Simulation summary

tantalum chromium molybdenum carbide TaCrMo4C4 [P2/m]; WC; mean density of states in a window of roughly ±0.4 eV centred on EF 0.635 states/eV per atom; spin polarisation of the electronic states near the Fermi level 14.28 %; largest single-site spin moment (m_max) 1.450 μB
RuCuSn4 [Fmmm], Cd substituting for Sn, 1 in 16; DFT (PBEsol); mean density of states in a window of roughly ±0.4 eV centred on EF 0.412 states/eV per atom
Au-Ag compound Au4Ag7 [P-6m2]; hybrid DFT (HSE06); mean density of states in a window of roughly ±0.4 eV centred on EF 0.250 states/eV per atom
In3B3P5As [P3m1], Al-on-In substitution (Al_In) (site 2 of 3), 1 out of 9; TM; mean density of states in a window of roughly ±0.4 eV centred on EF 0.106 states/eV per atom
Mg2Ge2Se3Te3 [Cm]; DFT (PBEsol) (remark: doubtful: it relaxed to a cell whose proportions differ from the given one's by over 8%); mean density of states in a window of roughly ±0.4 eV centred on EF 0.228 states/eV per atom
iron silicide FeSi2 [P4/mmm], Sb-on-Si substitution (Sb_Si), 1 out of 36; OFR2; mean density of states in a window of roughly ±0.4 eV centred on EF 0.454 states/eV per atom
Ba-Sr-Pd compound BaSr2Pd [Cmcm], Hf-on-Sr substitution (Hf_Sr), 1 out of 12; MS1; mean density of states in a window of roughly ±0.4 eV centred on EF 0.877 states/eV per atom
Mo2Nb2S7Se [Pm], Sb-on-S substitution (Sb_S) (site 2 of 7), 1 out of 14; DFT-LDA; mean density of states in a window of roughly ±0.4 eV centred on EF 0.505 states/eV per atom